Calculated properties

Compound; Space group; Functional; Result
orthorhombic YCuO3; Pnma; an independent-particle absorption spectrum (r2SCAN+U); photovoltaic efficiency limit for an absorber thickness of 100 nm 12.8 %
orthorhombic Zr3NiO; Cmcm; r2SCAN; bulk modulus B0 162 GPa
NaLaTaVO6; Pc; r2SCAN+U; magnetization M 0.00 μ_B/atom
rhombohedral BPO3; R3; r2SCAN; atomic volume 10.8 A^3/atom
trigonal CuScSe2; P3m1; HSE06; magnetization M 0.00 μ_B/atom
hexagonal NbC8; P6/mmm; PBEsol; "ω_log 29.6 meV; clean-limit London penetration depth 59 nm; intrinsic coherence length ξ0 170 nm; superconducting gap variation over the Fermi surface 108 %; λ⟨ω²⟩ 1451 meV²"
tetragonal CsYFe4As4; P4/mmm; r2SCAN; "shear modulus of elasticity 27 GPa; elastic modulus (E) 70 GPa"
cubic TiO2 (titania); Pn-3m; r2SCAN+rVV10; magnetization M 0.00 μ_B/atom